r2SCAN predicts that MoB<sub>3</sub> [R-3m] (remark: without LO-TO splitting) has a top zone-centre optical mode of 966 cm-1.
PET-MAD-S 1.6 (machine-learned potential) predicts that Mg2LaCuP3 [P63/mmc] (remark: without LO-TO splitting) has a top zone-centre optical mode of 391 cm-1.
PET-OMat-S (machine-learned potential) predicts that Sr<sub>2</sub>Ag [Pnnm] (2 GPa) (remark: without LO-TO splitting) has a top zone-centre optical mode of 146 cm-1.
PET-OMAD-S (machine-learned potential) predicts that SnGe<sub>2</sub>SiO<sub>8</sub> [Cmmm] (remark: without LO-TO splitting) has a top zone-centre optical mode of 828 cm-1.
HSE06 gives LaCoZn [P-6m2] (on the lattice of LaIrZn) (remark: doubtful: the cells may be in different spin or electronic states, so their differences needn't come from the stated change; without LO-TO splitting) a top zone-centre optical mode of 208 cm-1.
PET-OMat-S+D3(BJ) (machine-learned potential) predicts that Li<sub>2</sub>HfCl<sub>6</sub> [R-3] (-2% strain applied along the [11-20] axis) (remark: without LO-TO splitting) has a top zone-centre optical mode of 337 cm-1.
PET-OMAD-S (machine-learned potential) gives La3Bi2S [Immm] (remark: without LO-TO splitting) a top zone-centre optical mode of 223 cm-1.
GFN1-xTB (tight binding) gives ordered Sn<sub>0.3</sub>Si<sub>0.7</sub> [R3m] (remark: without LO-TO splitting) a top zone-centre optical mode of 494 cm-1.
SevenNet-0 (machine-learned potential) gives CsCaCO<sub>3</sub>F [P-6m2] (remark: without LO-TO splitting) a top zone-centre optical mode of 1409 cm-1.
PBEsol gives CsRbGeCl<sub>4</sub> [I4mm] (-1% strain applied along the [110] axis) (remark: without LO-TO splitting) a top zone-centre optical mode of 201 cm-1.
GFN1-xTB (tight binding) predicts that ordered Si<sub>0.4375</sub>Ge<sub>0.5625</sub> [P3m1] (remark: without LO-TO splitting) has a top zone-centre optical mode of 438 cm-1.
PBEsol gives HfTaCoNi [Amm2] (remark: without LO-TO splitting) a top zone-centre optical mode of 251 cm-1.